When Co4Al3Ge [P4/mmm] (-1% equibiaxial strain in (001)) is calculated with MACE-MPA-0 (machine-learned potential), the strain-induced change in total energy is 2.170 meV atom⁻¹ and the mean in-plane stress σ∥ (positive = tensile) is -2.975 GPa.